First-principles data

According to r²SCAN+rVV10, Pd_4/ML-MoS2 (ML = monolayer) (before reaction with the surface) (remark: this method missed its lab check) has an energy of the heaped or upright form less the flat-lying form of 0.06 eV.
According to r²SCAN, monoclinic Hf0.5Zr0.5O2 of space group P21/c doped with Gd (12.5% of cation sites) and Ge (6.25% of cation sites), compensated by vacancies on 3.12% of O sites (0 GPa, Hf13Zr13Gd4Ge2O62 quasirandom supercell, single configuration) (remark: not checked against measurements; the cell is held, and may deform if free) has a direction-averaged optical permittivity of 4.54.
At the B3LYP-D4/C-PCM with no outer waters level, aqueous [FeCl(H2O)5]⁺ (octahedral, quintet) shows an iron–chlorine bond length of 2.354 Å, a shortest Fe–OH2 bond length of 2.181 Å and a max. iron–water bond length r(Fe–Ow) of 2.215 Å.
According to HSE06 on r²SCAN+rVV10 geometries, NdLuO3 in Pnma (remark: 4f levels left out) has a calculated E_gap of 6.52 eV.
According to HSE06, wurtzite AlN with Mg on 12.5% of the cation sites and Ge on 12.5% of the cation sites (stress-free, one quasi-random Al36Mg6Ge6N48 cell) has a vL along c at constant D of 10.16 km/s.
At the HSE06 on r²SCAN+rVV10 geometries level, Pca2₁ HfO2 ((101)-oriented film under +1% epitaxial (biaxial) strain, coherent switching by the shift-across (SA) path through Pbcm) shows a calculated E_gap (at the transition state) of 5.80 eV.
According to PBE0-D3(BJ)/SMD//B3LYP-D4, the reaction PH(O)(OCH2CH3)2 + H2O → CH3CH2OH + PH(O)(OH)(OCH2CH3) in aqueous solution (un-ionized molecules at 1 M in pure water, without explicit solvation) (remark: checked against only a few measurements) has a reaction Gibbs energy ΔrG at 25 °C of -3.9 kJ mol⁻¹.
At the ωB97M-V//ωB97X-D3(BJ) level, gaseous Si(NMe2)3(NEtMe) (name: tris(dimethylamino)(ethylmethylamino)silane) (remark: not checked against measurements) shows a vertical ionization energy of 7.76 eV and an adiabatic ionisation potential (AIP) of 7.26 eV.
According to optB88-vdW//rev-vdW-DF2, the reaction Rh(acac)(cod)(g) + 41/6 Zn(C2H5)2(g) → Rh(s) + 41/6 Zn(g) + CH2CO(g) + 56/3 C2H4(g) + CO(g) + 16/3 H2(g) (acac: acetylacetonate, cod: 1,5-cyclooctadiene) (remark: this method missed its lab check, putting depositions too far uphill) has an electronic energy change of the reaction, ΔE of 18.17 eV, a thermodynamic driving force as ΔG of reaction at 200 °C, each gas at 1 bar of -0.27 eV, a thermodynamic driving force as ΔG of reaction at 300 °C, each gas at 1 bar of -3.66 eV and a thermodynamic driving force as ΔG of reaction at 400 °C, each gas at 1 bar of -7.02 eV.
At the HSE06 level, HfO2:Fe (Pca2₁, 18.8% cation-site substitution, 4.69% of O sites vacant for charge balance) (at zero stress, single quasirandom Hf26Fe6O61 supercell without domain walls, tensor axes: 1 long axis, 3 along P (P = 0 in fluorite)) (remark: not checked against measurements) shows a piezoelectric tensor component d33 of -2.5 pm/V, a piezoelectric tensor component d31 of -6.5 pm/V, a piezoelectric tensor component d32 of -1.6 pm/V, a piezoelectric tensor component d15 of -5.0 pm/V, a piezoelectric tensor component d24 of 6.3 pm/V and an effective thin-film piezoelectric constant d33,f, clamped in plane, along c of -3.99 pm/V.
According to scalar-relativistic Hartree-Fock, an isolated system of one neutral beryllium atom and one neutral carbon atom (lowest state found, classical two-body scattering using the repulsive portion of V(R), COM collision energy) (remark: not checked against measurements) has an elastic momentum-transfer cross section Qm at 100 eV of 0.937 Å², an elastic momentum-transfer cross section Qm at 300 eV of 0.390 Å², an elastic momentum-transfer cross section Qm at 1000 eV of 0.131 Å² and an elastic momentum-transfer cross section Qm at 3000 eV of 0.0367 Å².
At the ωB97M-V/SMD//B3LYP-D4 level, the aqueous oxidation of the Ge-Si bond of GeH(SiH3)F-SiH3 (a cluster model of SiGe) by peracetic acid (3 further explicit waters, etchant at 1 mol/L, multistep oxidation) (remark: this method missed its lab check; ωB97M-V's barriers for Ge and SiGe are far above those from measured etch rates) shows a maximum Gibbs energy rise from the reactants or any minimum to a later transition state at 25 °C of 88.7 kJ mol⁻¹, a log10 of the Eyring rate constant per bond (s⁻¹) at 25 °C and 1 M etchant of -2.7 and a log k2 (Eyring, per bond, k2 in M⁻¹ s⁻¹, 25 °C, infinite dilution) of -2.7.
At the r²SCAN+rVV10 level, the band of the rock of CH3 bonded to Si (mixed with the antisymmetric Si-C stretch of CH3 bonded to Si; the 3rd highest in wavenumber of 3 such; one mode per cell) at the reacting site after the step N-H* + SiMe2(NMe2)2 → N-SiMe2(NMe2)* + HNMe2 on β-Si3N4(0001) with surface densities of 6.0 nm⁻² for NH2 and 6.0 nm⁻² for NH (slab model with a cell area of 1.5 nm²) (remark: not checked against measurements; the product may have lower forms) shows a surface-normal component of the infrared intensity per cell of 0.0 km/mol.
At the RPBE//rev-vdW-DF2 level, RuO3(ads) → RuO2(ads) + O(ads) on Ru(0001) at a Si precoverage of 15.7 nm⁻² (periodic surface cell of 1.02 square nanometres) (remark: the barrier may be far too high, as the path may not begin at the reactant's lowest pose; the layer is metastable; only an estimate, as no saddle converged) shows a reverse activation barrier from the separately adsorbed products of 1.30 eV, an ETS − E(gas-phase reactant) of -4.22 eV and a ΔETS relative to the clean surface (gas-phase reference for both) of -1.13 eV.
According to ωB97M-V without VV10//ωB97X-D3(BJ), gaseous MnCpF (name: (cyclopentadienyl)fluoromanganese) has a dipole moment μ of 2.77 D.
According to transition-state theory on rev-vdW-DF2//r²SCAN+rVV10, the reaction GeCl2(g) + H* → GeHCl2* (insertion in a surface bond) at a surface Si atom on Si(110) surface with H termination (1.25 nm² simulation cell) (remark: not checked against measurements) has a decadic logarithm of the rate per available site in 1/s, from the gas phase over the barrier, at 1 Torr and 400 °C of -5.6, a decadic logarithm of the rate per available site in 1/s, from the gas phase over the barrier, at 1 Torr and 600 °C of -3.9, a decadic logarithm of the rate per available site in 1/s, from the gas phase over the barrier, at 1 Torr and 800 °C of -2.8, a decadic logarithm of the rate per available site in 1/s, from the gas phase over the barrier, at 1 Torr and 1000 °C of -2.0, a log₁₀ of the first-order rate constant for reaction from the adsorbed state, in s⁻¹, at 400 °C of 2.4 and a log₁₀ of the first-order rate constant for reaction from the adsorbed state, in s⁻¹, at 600 °C of 4.7.
According to r²SCAN, Mg on B's site at the coherent twin boundary on (111) in boron nitride in F-43m, no. 216 (twinned by rotation, not reflection, net charge -1) has a Bader charge of Mg at the site nearest the fault plane of 1.67 e, a distance between magnesium and its closest atom, for Mg on the site nearest the fault plane of 1.823 Å, a Bader charge on Mg in the bulk-like region far from the fault of 1.67 e and a Mg nearest-neighbour distance far from the fault plane of 1.82 Å.
At the LAK on r²SCAN geometries level, an O atom (bonded to 3 Ga; to 1 In and 2 Ga without the defect; 3.23 Å from the defect) at interstitial H (charge +1; as a hydroxyl; nearest metals Ga at 2.3 Å, Ga at 2.5 Å, In at 2.7 Å, In at 3.1 Å and In at 3.3 Å) in a-In-Ga-O (cation ratio In:Ga = 2:1) (remark: such values missed their lab check; a learned potential made the glass; includes a lasting rearrangement of the glass) shows an electric quadrupole coupling constant C_Q of the O-17 nucleus of 5.11 MHz.
According to B2GP-PLYP-D3(BJ)//ωB97X-D3(BJ), the gas-phase dissociative ionization e⁻ + SnH2Br2 → SnH2Br⁺ + Br + 2 e⁻ (remark: not checked against measurements) has a thermochemical reaction threshold ΔE(0 K) of 11.00 eV.
According to HSE06, the hydrogen-oxygen pair (H_i–O_i) in zinc-blende GeSi (ordered alloy, q = 0, S = 1/2, near-Cs symmetry) (remark: this charge is never the stable one) has an integrated spin density summed over all Ge sites of 0.66 electrons, an integrated spin density summed over all H sites of 0.01 electrons, an integrated spin density summed over all O sites of 0.05 electrons and an integrated spin density summed over all Si sites of 0.28 electrons.
According to RPBE//rev-vdW-DF2, layer of N adatoms on the (110) surface of W (periodic surface cell of 1.14 square nanometres) has an integral formation energy per adsorbate at 14.1 nm⁻², referred to gaseous N2 of -0.84 eV.
According to r²SCAN ΔSCF, an O atom (bonded to 2 Hf at 2.00 to 2.06 Å and 1 W at 2.01 Å; 1.9 Å into the monoclinic HfO2(010) from the electrode's outer plane) in a stack of W(110)/m-HfO2(010)/W(110) stack with 5.6 extra O atoms per nm² (remark: atoms' shifts narrowly missed their lab check; one small model of the interface; the oxide's binding energies are probably too high) has a Fermi-level-referenced O 1s binding energy (calibrated with one measured line) of 530.40 eV.
According to rev-vdW-DF2 with spin-orbit coupling, a 5-layer stack of WSe2 in AbA CaC AbA BaB AbA stacking (site letters run upward through the stack, cations lowercase and anions uppercase) (remark: not checked against measurements) has a vacuum-aligned CBM at fractional position 0.56 along Γ→K (top-side vacuum reference) of -4.129 eV, a CBM weight on layer 1 from the bottom of 14 %, a CBM weight on layer 2 from the bottom of 42 %, a CBM weight on layer 3 from the bottom of 31 %, a CBM weight on layer 4 from the bottom of 9 % and a CBM weight on layer 5 from the bottom of 4 %.
According to rev-vdW-DF2, Ta in place of one Mo atom 2.4 Å below the Si-terminated hexagonal MoSi2(10-11) surface (remark: this method missed its lab check on pure metals) has a substitution energy of Ta for Mo relative to bulk Ta and bulk Mo of 0.28 eV and an energy of segregation from the corresponding site 4.6 Å deep to this site (negative if favorable) of 0.20 eV.
According to ωB97M-V//r²SCAN+rVV10, the reaction Ru(chd)(CO)3 → Ru(chd)(CO)2* + CO (Ru(chd)(CO)3 = tricarbonyl(1,3-cyclohexadiene)ruthenium) at a full inhibitor layer of trimethoxy(propyl)silane (bound by Si(nPr)(OMe)3 + H* → SiC5H13O2* + CH4O; 2.8 per nm²), less one molecule per cell, on amorphous SiO2 surface with an OH density of 4.1 nm⁻² (1.45 nm² periodic slab model) (remark: not checked against measurements; one patch of a glass that a learned potential made; the separated products may be too high; the slab has a lower form) has a ΔEr for non-interacting reactants going to non-interacting products of 0.49 eV.
According to r²SCAN, the germanium-vacancy pair (Ge_La–Vac_O) in hexagonal lanthanum sesquioxide (minimum-energy configuration at every charge state) (remark: its two charges lie on unlike sites or axes; not checked against measurements) has a (3+/+) thermodynamic transition level above the valence band edge of 2.06 eV, a pressure coefficient of the (+3/+1) transition level relative to the valence band maximum of -11 meV/GPa and a pressure coefficient of EC − ε(+3/+1) of 13 meV/GPa.
At the rev-vdW-DF2 level, COH/TiN(100) with mixed N/Ti termination (remark: this method missed its lab check) shows a formation energy relative to CH4(g), H2O(g) and H2(g) of 2.91 eV.
At the r²SCAN with HSE06 band edges + a polaron self-interaction correction level, hafnium-site sodium (Na_Hf) in hafnium zirconate in P-1, no. 2 (atomically ordered alloy) (remark: a charge may not be stable) shows a 0–0 transition energy for electron capture starting from charge state -2 of 3.85 eV, a Franck–Condon shift for electron capture at charge -2 of 1.41 eV, a mean phonon energy Eph for capture of an electron by the -2 charge state of 59 meV, a lower bound on the Huang–Rhys factor S for electron capture in charge state -2 of 24.1, a classical activation energy for non-radiative electron capture by a centre of charge -2 of 1.05 eV and an emission FWHM at 300 K for electron capture in charge state -2 of 0.75 eV.
According to B2GP-PLYP-D3(BJ)//ωB97X-D3(BJ), the gas-phase dissociative electron attachment e⁻ + RhClBr → RhCl + Br⁻ (remark: not checked against measurements) has a thermochemical reaction threshold ΔE(0 K) of -0.74 eV.
According to LAK on r²SCAN geometries, an H atom (of a hydroxyl; nearest O at 0.969 and 2.17 Å; its O has Ga at 1.90 Å (which has 5 O), Ga at 2.01 Å (6 O)) at interstitial H (charge +1; as a hydroxyl; nearest metals Ga at 2.3 Å, Ga at 2.6 Å, Ga at 2.7 Å, Ga at 2.8 Å and Ga at 2.9 Å) in Ga2O3 in the amorphous state (remark: such values missed their lab check, which had only other elements; a learned potential made the glass; includes a lasting rearrangement of the glass) has an electric quadrupole coupling constant C_Q of the ²H nucleus of 0.284 MHz and an electric-field-gradient (EFG) asymmetry η of 0.05.
According to r²SCAN-D4//ωB97X-D3(BJ), dissociative electron attachment to gas-phase NI2 yielding I⁻ and NI (remark: not checked against measurements) has a thermochemical reaction threshold ΔE(0 K) of -1.72 eV.
According to rev-vdW-DF2, the sublimation Cu4(C3F5O2)4(s) → Cu4(C3F5O2)4(g) (C3F5O2 has SMILES O=C([O-])C(F)(F)C(F)(F)F) (molecular crystal, space group P-1, 2 formula units per primitive cell, an ordered model of a disordered crystal) (remark: this method missed its lab check on differences between like compounds; the crystal's bond lengths may be wrong, to judge by measurements; this functional's sublimation energies depend on the pseudopotentials) has a static-lattice sublimation energy of 150.0 kJ mol⁻¹, a molar enthalpy of sublimation at T = 298 K of 146.3 kJ mol⁻¹, a negative of the intermolecular lattice energy of 176.6 kJ mol⁻¹ and a conformational energy change from the in-crystal to the relaxed gas-phase geometry of -26.6 kJ mol⁻¹.